First-principles data

r2SCAN meta-GGA predicts that Cu at the (11-21)[1-100] symmetric tilt grain boundary in hcp Ru (substituting for Ru 1.9 Å from the boundary plane, one solute atom per 0.84 nm²) (remark: this method missed its lab check) has a segregation energy relative to a substitutional site in bulk Ru (negative = favorable segregation) of -0.32 eV.